{"formula": "the gas-phase reaction GeMe3(NMe2) → GeMe2(NMe2) + Me", "xc": "CCSD(T)//PBE0-D3(BJ)", "bond dissociation enthalpy (BDE) at 298 K [kJ mol⁻¹]": 325.8}